Formula  Symmetry  Functional  Remark  Energy of mixing from Ca2VO4 and Zn2VO4 in the Fd-3m structure [meV/atom]
CaO₄VZn  Imma, no. 74  r2SCAN+D3(BJ)-ATM  doubtful: the cell and its end members may not have kept one structure  9.570